{"formula": "V-Zn compound V7Zn", "sg": "#166", "case": "neutral Va_V defect (next to 13 V and 1 Zn), cell size N_atoms = 32", "xc": "vdW-DF3-opt2", "DOS within ~0.4 eV of E_F [states/eV per atom]": 1.274}
{"formula": "Y-Pt-Ga compound YPt6Ga", "sg": "#123", "case": "Zn_Ga defect, 1 out of 4", "xc": "GGA-PBEsol", "DOS within ~0.4 eV of E_F [states/eV per atom]": 0.607}
{"formula": "Al3AsInN3", "sg": "#6", "case": "Ge_As defect, 1 out of 4", "xc": "r²SCAN", "DOS within ~0.4 eV of E_F [states/eV per atom]": 0.128}
{"formula": "tantalum niobium molybdenum silicide (TaNb2Mo2Si10)", "sg": "#69", "case": "neutral Va_Mo defect, cell size N_atoms = 45", "xc": "r2SCAN+SOC", "DOS within ~0.4 eV of E_F [states/eV per atom]": 0.338}
{"formula": "AsP2SeY4", "sg": "#10", "case": "S_Se defect, 1 out of 4", "xc": "HSE", "DOS within ~0.4 eV of E_F [states/eV per atom]": 0.198}
{"formula": "Zr-Au-Ag compound Zr2AuAg", "sg": "#99", "case": "neutral Zr_Au defect, cell size N_atoms = 32", "xc": "r²SCAN", "DOS within ~0.4 eV of E_F [states/eV per atom]": 0.644}
{"formula": "Ti-Ir-In compound TiIr2In", "sg": "#139", "case": "neutral Ti_Ir defect, cell size N_atoms = 32", "xc": "HSE", "DOS within ~0.4 eV of E_F [states/eV per atom]": 0.302}
{"formula": "Y-Sc-Zn-In compound YScZnIn", "sg": "#216", "xc": "SG4", "DOS within ~0.4 eV of E_F [states/eV per atom]": 0.715}
{"formula": "titanium tungsten silicide (TiWSi)", "sg": "#62", "case": "neutral Va_Si defect, cell size N_atoms = 24", "xc": "r2SCAN+SOC", "DOS within ~0.4 eV of E_F [states/eV per atom]": 0.495}
{"formula": "CsNaHgF6", "sg": "P312", "case": "neutral O interstitial, 27-atom cell", "xc": "vdW-DF-cx", "DOS within ~0.4 eV of E_F [states/eV per atom]": 0.414}
{"formula": "Mg-W-Pd compound Mg2WPd9", "sg": "#123", "case": "neutral Va_Mg defect, cell size N_atoms = 48", "xc": "GGA-PBEsol", "DOS within ~0.4 eV of E_F [states/eV per atom]": 0.753}
{"formula": "Pt-Au compound Pt8Au", "sg": "#139", "case": "Ga_Pt defect (next to 1 Au and 11 Pt), 1 out of 24", "xc": "GGA-PBEsol", "DOS within ~0.4 eV of E_F [states/eV per atom]": 1.282}
{"formula": "Ti2Ir2Co2ZnIn", "sg": "P-4m2", "case": "Li substituting for Zn, 1 in 4", "xc": "GGA-PBEsol", "DOS within ~0.4 eV of E_F [states/eV per atom]": 0.494, "degree of spin polarisation around E_F [%]": 25.89, "total spin moment per cell [Bohr magnetons]": 3.086, "largest local magnetic moment (spin contribution) [Bohr magnetons]": 0.478}
{"formula": "Yb-Pd compound Yb3Pd4", "sg": "#148", "case": "Ca_Yb defect, 1 out of 12", "xc": "GGA-PBEsol", "DOS within ~0.4 eV of E_F [states/eV per atom]": 6.339}
{"formula": "Zr-Ir-Cu compound ZrIr2Cu", "sg": "#123", "xc": "mBEEF", "DOS within ~0.4 eV of E_F [states/eV per atom]": 0.705}
{"formula": "vanadium molybdenum nitride (VMoN2)", "sg": "#187", "case": "Ta_V defect, 1 out of 9", "xc": "rev-vdW-DF2", "DOS within ~0.4 eV of E_F [states/eV per atom]": 0.460}
{"formula": "sodium boride (Na3B20)", "sg": "#65", "case": "neutral Va_B defect (site 2 of 6), cell size N_atoms = 46", "xc": "r2SCAN+D3(BJ)-ATM", "DOS within ~0.4 eV of E_F [states/eV per atom]": 0.065}
{"formula": "Ca-V-Ir compound Ca2VIr3", "sg": "#194", "case": "Ti_V defect, 1 out of 6", "xc": "HISS", "DOS within ~0.4 eV of E_F [states/eV per atom]": 0.490}
{"formula": "Co-Pd-Ni compound Co7Pd2Ni5", "sg": "#156", "case": "Al_Co defect (site 6 of 7), 14.3% Al doping", "xc": "OFR2", "DOS within ~0.4 eV of E_F [states/eV per atom]": 1.192, "degree of spin polarisation around E_F [%]": -60.52, "total spin moment per cell [Bohr magnetons]": 12.72, "largest local magnetic moment (spin contribution) [Bohr magnetons]": 1.708}
{"formula": "La-Cu-Zn-Al compound La2CuZn4Al3", "sg": "#115", "case": "Cd_Al defect (4-fold site), 6.67% Cd doping", "xc": "r2SCAN+rVV10", "DOS within ~0.4 eV of E_F [states/eV per atom]": 0.429}
{"formula": "Ni-Cu compound NiCu15", "sg": "#187", "xc": "BEEF-vdW", "DOS within ~0.4 eV of E_F [states/eV per atom]": 0.350}
{"formula": "CS2V2", "sg": "#164", "xc": "HSE06+D3(BJ)", "DOS within ~0.4 eV of E_F [states/eV per atom]": 0.261}
{"formula": "Rb2WClI5", "sg": "I4mm", "xc": "mBEEF", "DOS within ~0.4 eV of E_F [states/eV per atom]": 0.837}
{"formula": "Ba3NiO9Sb2", "sg": "#164", "case": "neutral Cu_i defect, cell size N_atoms = 30", "xc": "GGA-PBEsol", "remark": "doubtful: the moment doesn't fit the electron count, so bands are partly filled on this k-mesh", "DOS within ~0.4 eV of E_F [states/eV per atom]": 0.163, "degree of spin polarisation around E_F [%]": -71.94, "total spin moment per cell [Bohr magnetons]": 3.288, "largest local magnetic moment (spin contribution) [Bohr magnetons]": 1.501}